HfTiO4 [R-3m], at 15 GPa; GGA-PBEsol; cell length a 3.435 Å; c lattice constant 16.50 Å; theoretical density 8.583 g/cm^3; mean nearest-neighbor separation 2.051 Å; smallest first-neighbour distance of hafnium 2.115 Å; maximum distance from Hf to its first-shell neighbors 2.136 Å; vs experimental value: HfTiO4 (Pbcn) at ambient pressure: density 7.21 g/cm³